First-principles data

YHOSe [P21/m], (100) surface, 20.6 Å film | HSE | electron affinity (EA) 2.6 eV
Sc2Zn2O5 [P-3m1], (10-10) surface, 11.0 Å film | HSE | electron affinity (EA) 3.1 eV
Ga2Al2NP3 [Cm], (010) surface, 3.7 Å film | r²SCAN | electron affinity (EA) 3.3 eV
Cd1 Ge2 O6 Zn1 [C2/c], (001) slab, film 10.6 angstroms in thickness | GGA-PBEsol | electron affinity (EA) 5.2 eV
C1 Hf2 N4 [P3̄m1], (101̄1) slab, film 5.7 angstroms in thickness | GGA-PBEsol | electron affinity (EA) 2.9 eV
Bi1 Ir1 Te1 [P2₁3], (001) slab, film 16.3 angstroms in thickness | HSE | electron affinity (EA) 4.4 eV
Bi₂Se₃ (bismuth selenide) [R3̄c], (0001) slab, film 6.5 angstroms in thickness | LDA | electron affinity (EA) 4.2 eV
Bi1 In1 S1 [C2/m], atomically thin sheet, 2 ML | rVV10 | electron affinity (EA) 4.2 eV